Calculated properties

Compound  Space group  System  Method  Remark  Result
aqueous-phase [Ga(OH)₃(H₂O)₂]  -  trigonal bipyramidal, singlet  B3LYP-D4/C-PCM with no outer waters  -  length of the O–H bond to the most positive H atom 0.972 Å; zero-point energy correction 232.1 kJ mol⁻¹; CN(Ga) 5
CuAu-I ordered InGaAs₂  P4̄m2, No. 115  silicon-vacancy pair (Si_{In}–Vac_{Ga}), an ordered alloy, in its lowest form at each charge  DFT-r2SCAN  not checked against measurements  transition level ε(2−/1−) measured from the VBM 0.23 eV; rate of change with pressure of E_T − E_V for the (-1/-2) level 1 meV/GPa; ∂(E_CBM − ε(-1/-2))/∂P 95 meV/GPa
the Σ17 (410)[001] symmetric tilt grain boundary in rock-salt TaC  -  -  DFT-r2SCAN  not checked against measurements  grain boundary energy (γ_gb) 2.269 J/m^2; excess volume per unit area 1.38 Å
monoclinic ZrO₂(1̄11), hydroxylated (4.5 bridging OH per nm²)  -  Mo(C6H6)2 adsorbed, 1.33 nm² cell, gas at 10 Pa  transition-state theory on HSE06-D3(BJ)//r2SCAN+rVV10  not checked against measurements; a structure isn't fully relaxed  log10(θ) at adsorption-desorption equilibrium for the intact molecule, 250 °C, reactions ignored -2.9
the reaction CH3CHCH2* → CH3CHCH* + H* on Si-terminated hexagonal MoSi2(10-11)  -  -  RPBE//rev-vdW-DF2  -  E_TS − E_IS, with the adsorbed reactant as initial state 1.00 eV; apparent activation energy relative to the gas-phase reactant 0.30 eV
amorphous InGaZnO4 (cooled at 3 K/ps)  -  hydroxyl's O at interstitial H (charge -1; with two electrons trapped on metals)  LAK ΔSCF on r2SCAN geometries  a learned potential made the glass; some sites may ionize in a larger cell; some sites aren't minima in HSE06; most sites include a lasting rearrangement of the glass; most sites are probably less stable than at charge +1  1σ of the O 1s CLS (N = 28 sites) 0.56 eV
3-atom Sn cluster on the unpassivated (001) surface of β-Mo₂N-type tetragonal W₂N  -  lowest form found, unreacted with the surface  r2SCAN+rVV10  this method missed its lab check; the slab's magnetism may be an artefact; the surface is metastable, as it has a lower form  binding energy per atom relative to isolated adatoms (positive = bound) -0.35 eV; energy cost of splitting off one atom as an isolated adatom 0.01 eV; average binding energy per atom of the supported cluster, free-atom reference (positive = bound) 4.59 eV
the reactant complex of the gas-phase reaction Hf(CH3O)(MeCp)2(CH3) + C6H5OH → Hf(OC6H5)(CH3O)(MeCp)(CH3) + MeCpH  -  singlet; second reactant: a molecular model of a phenolic hydroxyl; surface modeled: an oxidised carbon mask, or a resist; MeCpH: 1-methylcyclopentadiene  PBE0-D3(BJ)//ωB97X-D3(BJ)  not checked against measurements  298 K enthalpy referenced to the isolated reactants -41.9 kJ mol⁻¹
layer of adsorbed C₂H₄ on the Si-terminated IrSi(011) slab (axes labelled so that b < a < c)  -  1.57 nm² cell  rev-vdW-DF2  not checked against measurements  mean adsorption energy per adsorbate at 0.6 per nm² (negative values mean binding) -1.16 eV; mean adsorption energy per adsorbate at 4.4 per nm² (negative values mean binding) -1.29 eV; mean adsorption energy per adsorbate at 5.1 per nm² (negative values mean binding) -1.31 eV
fluorinated α-Al2O3(0001), with 15.3 F per nm²  -  ligand transfer F* + AlCl(CH3)2 → CH3* + AlFCl(CH3), which hands CH3 to a top Al atom (originally bonded to 3 O and 3 F), 1.37 nm² cell  rev-vdW-DF2//r2SCAN+rVV10  not checked against measurements; a surface atom is also pulled from its site  reaction energy from the separated reactants to the adsorbed products, before desorption 0.43 eV
interstitial O at the asymmetric 22° grain boundary (10 -9 -1 7)/(5 -11 6 7) in hcp Ru  -  site ranked 100 of 136 from the most stable by a learned potential, 0.84 solute atoms per nm²  RPBE  not checked against measurements  binding energy relative to the solute's most stable bulk Ru site, negative when bound -0.51 eV
amorphous In-Ga-Zn oxide (In:Ga:Zn = 4:2:3)  -  O atom (bonded to 3 In and 1 Zn; 3.64 Å from the defect) at an O vacancy holding two H (charge +2; as one H on metal and a hydroxyl; the missing O was bonded to 3 In; nearest metals In at 2.1 Å, In at 2.5 Å, Zn at 2.8 Å, In at 2.9 Å and Zn at 3.4 Å)  LAK on r2SCAN geometries  such values missed their lab check; a learned potential made the glass  ¹⁷O quadrupolar coupling constant C_Q 1.71 MHz
a-SiO₂ (4.1 Si-CH₃/nm²)  -  I atom (bonded to Si of the surface) of reacted HfI4 (split into HfI3 (on O) and I (on Si)), coverage 0.69 per nm²  HSE06 ΔSCF on r2SCAN+rVV10 geometries  not checked against measurements; one small patch, and a learned potential made the glass; other products may be lower  ΔE_B(I 3d5/2) relative to Hf-bonded I in HfI₄ gas -1.36 eV
ferroelectric LiTaO₃  -  lithium-site gallium  DFT-r2SCAN  -  Q_Bader(Ga), q = +2 2.01 e; Q_Bader(Ga), q = 0 0.85 e
gaseous GeMe2I2  -  name: diiododimethylgermane  ωB97M-V without VV10//ωB97X-D3(BJ)  -  dipole moment 2.66 D
amorphous HfO2 with 6.7 OH per nm²  -  surface O atom (bonded to Hf, and to Mo of the adsorbate; 0.8 Å below the adsorbate-free surface's top heavy atom) beside intact adsorbed MoF6, coverage 0.84 per nm²  PBEsol ΔSCF on r2SCAN+rVV10 geometries  its lab check passed, but had no case like this; one small patch, and a learned potential made the glass; partly dissociated, with a bond stretched by over 18%; a bond of the surface opens; less sure, as electrons probably drifted into a level that the hole pulls down  binding energy E_b of the oxygen 1s level with respect to the vacuum level of the surface without adsorbates (calibrated to one measured line) 536.15 eV; XPS chemical shift of O 1s from the substrate component 1.64 eV